Calculated properties

When the AbA CaC AcA CaC AbA polytype of 5-layer WSe2 (stacking listed bottom to top, anions in uppercase) is calculated with rev-vdW-DF2 (remark: not checked against measurements), the avg. ESP at layer 2 atoms minus avg. ESP at layer 1 atoms (bottom-up numbering) is 61.1 mV, the avg. ESP at layer 3 atoms minus avg. ESP at layer 2 atoms (bottom-up numbering) is 0.7 mV, the avg. ESP at layer 4 atoms minus avg. ESP at layer 3 atoms (bottom-up numbering) is -0.7 mV and the avg. ESP at layer 5 atoms minus avg. ESP at layer 4 atoms (bottom-up numbering) is -61.1 mV.

We ran LDA on a 5-layer stack of BN in Ab Ca Ac Ba Ab stacking (stacking listed bottom to top, anions in uppercase) (remark: not checked against measurements) and found that its avg. ESP at layer 2 atoms minus avg. ESP at layer 1 atoms (bottom-up numbering) is -129.4 mV, its avg. ESP at layer 3 atoms minus avg. ESP at layer 2 atoms (bottom-up numbering) is -6.9 mV, its avg. ESP at layer 4 atoms minus avg. ESP at layer 3 atoms (bottom-up numbering) is -143.3 mV and its avg. ESP at layer 5 atoms minus avg. ESP at layer 4 atoms (bottom-up numbering) is -19.6 mV.

When parallel-stacked 6-layer MoSe2 with an AbA BcB AbA BcB AbA BcB sequence (stacking listed bottom to top, anions in uppercase) is calculated with rev-vdW-DF2 (remark: not checked against measurements), the avg. ESP at layer 2 atoms minus avg. ESP at layer 1 atoms (bottom-up numbering) is -40.8 mV, the avg. ESP at layer 3 atoms minus avg. ESP at layer 2 atoms (bottom-up numbering) is 50.1 mV, the avg. ESP at layer 4 atoms minus avg. ESP at layer 3 atoms (bottom-up numbering) is -50.0 mV, the avg. ESP at layer 5 atoms minus avg. ESP at layer 4 atoms (bottom-up numbering) is 50.1 mV and the avg. ESP at layer 6 atoms minus avg. ESP at layer 5 atoms (bottom-up numbering) is -61.6 mV.

When the AbA BaB AcA BaB AbA polytype of 5-layer MoS2 (stacking listed bottom to top, anions in uppercase) is calculated with r2SCAN+rVV10 (remark: not checked against measurements), the avg. ESP at layer 2 atoms minus avg. ESP at layer 1 atoms (bottom-up numbering) is 7.7 mV, the interlayer charge transfer (electrons moving from layer 1 up to layer 2) is -0.10 ×10¹² cm⁻², the avg. ESP at layer 3 atoms minus avg. ESP at layer 2 atoms (bottom-up numbering) is -54.1 mV, the interlayer charge transfer (electrons moving from layer 2 up to layer 3) is 1.78 ×10¹² cm⁻², the avg. ESP at layer 4 atoms minus avg. ESP at layer 3 atoms (bottom-up numbering) is 54.1 mV and the interlayer charge transfer (electrons moving from layer 3 up to layer 4) is -1.78 ×10¹² cm⁻².

We ran HSE06 on r2SCAN+rVV10 geometries on a 5-layer stack of InSe in AbbA BccB AbbA BccB AbbA stacking (stacking listed bottom to top, anions in uppercase) (remark: not checked against measurements) and found that its avg. ESP at layer 2 atoms minus avg. ESP at layer 1 atoms (bottom-up numbering) is 13.6 mV, its avg. ESP at layer 3 atoms minus avg. ESP at layer 2 atoms (bottom-up numbering) is 1.4 mV, its avg. ESP at layer 4 atoms minus avg. ESP at layer 3 atoms (bottom-up numbering) is -1.4 mV and its avg. ESP at layer 5 atoms minus avg. ESP at layer 4 atoms (bottom-up numbering) is -13.6 mV.

When a 4-layer stack of H-MoTe2 in AbA CaC BcB CbC stacking (stacking listed bottom to top, anions in uppercase) is calculated with LDA (remark: not checked against measurements), the avg. ESP at layer 2 atoms minus avg. ESP at layer 1 atoms (bottom-up numbering) is 79.6 mV, the avg. ESP at layer 3 atoms minus avg. ESP at layer 2 atoms (bottom-up numbering) is 67.5 mV and the avg. ESP at layer 4 atoms minus avg. ESP at layer 3 atoms (bottom-up numbering) is -10.5 mV.

We ran optB86b-vdW on 4-layer WS2 with AbA BcB CbC AcA stacking (stacking listed bottom to top, anions in uppercase) (remark: not checked against measurements) and found that its avg. ESP at layer 2 atoms minus avg. ESP at layer 1 atoms (bottom-up numbering) is -49.8 mV, its avg. ESP at layer 3 atoms minus avg. ESP at layer 2 atoms (bottom-up numbering) is 0.0 mV and its avg. ESP at layer 4 atoms minus avg. ESP at layer 3 atoms (bottom-up numbering) is 49.8 mV.

When a 4-layer stack of WSi2N4 in AbBcBbA BcCaCcB CaAbAaC AbBcBbA stacking (stacking listed bottom to top, anions in uppercase) is calculated with LDA (remark: not checked against measurements), the avg. ESP at layer 2 atoms minus avg. ESP at layer 1 atoms (bottom-up numbering) is 140.7 mV, the avg. ESP at layer 3 atoms minus avg. ESP at layer 2 atoms (bottom-up numbering) is 140.7 mV and the avg. ESP at layer 4 atoms minus avg. ESP at layer 3 atoms (bottom-up numbering) is 136.0 mV.

When a stack of α-In2Se3-type In2S3 (fourfold side up), α-In2Se3-type In2S3 (fourfold side down) and α-In2Se3-type In2S3 (fourfold side down) (bottom to top) in AcBbA BcCaB CaAbC stacking (sites lettered from the bottom, anions in capitals) is calculated with rev-vdW-DF2 (remark: not checked against measurements; rough, as the gap is nearly or fully closed), the avg. ESP at layer 2 atoms minus avg. ESP at layer 1 atoms (bottom-up numbering) is 132.4 mV and the avg. ESP at layer 3 atoms minus avg. ESP at layer 2 atoms (bottom-up numbering) is -1145.4 mV.

We ran r2SCAN+rVV10 on a 5-layer stack of GaSe in AbbA CaaC AbbA CaaC AbbA stacking (sites lettered from the bottom, anions in capitals) (remark: not checked against measurements) and found that its avg. ESP at layer 2 atoms minus avg. ESP at layer 1 atoms (bottom-up numbering) is 26.5 mV, its interlayer charge transfer (electrons moving from layer 1 up to layer 2) is -0.76 ×10¹² cm⁻², its avg. ESP at layer 3 atoms minus avg. ESP at layer 2 atoms (bottom-up numbering) is -19.0 mV, its interlayer charge transfer (electrons moving from layer 2 up to layer 3) is 0.68 ×10¹² cm⁻², its avg. ESP at layer 4 atoms minus avg. ESP at layer 3 atoms (bottom-up numbering) is 19.0 mV and its interlayer charge transfer (electrons moving from layer 3 up to layer 4) is -0.68 ×10¹² cm⁻².

We ran optB86b-vdW on a 4-layer stack of MoSi2N4 in AbBcBbA BcCaCcB AbBcBbA BcCaCcB stacking (stacking listed bottom to top, anions in uppercase) (remark: not checked against measurements) and found that its avg. ESP at layer 2 atoms minus avg. ESP at layer 1 atoms (bottom-up numbering) is 135.0 mV, its avg. ESP at layer 3 atoms minus avg. ESP at layer 2 atoms (bottom-up numbering) is -132.0 mV and its avg. ESP at layer 4 atoms minus avg. ESP at layer 3 atoms (bottom-up numbering) is 131.0 mV.